Simulation summary

Q: What does r²SCAN give for B2GeIr5Zn2 in Pmc2_1?
A: The magnetic moment per atom is 0.00 μB per atom.

Task: estimate the r2SCAN+rVV10 result for HfNaS2 in R-3m.
Answer: magnetic moment per atom 0.00 μB per atom

Task: estimate the r²SCAN result for Cd3Li2Sr in P6/mmm.
Answer: magnetic moment per atom 0.00 μB per atom

Q: What does r2SCAN+rVV10 give for AuNa5Se12 in P2_1?
A: The magnetic moment per atom is 0.00 μB per atom.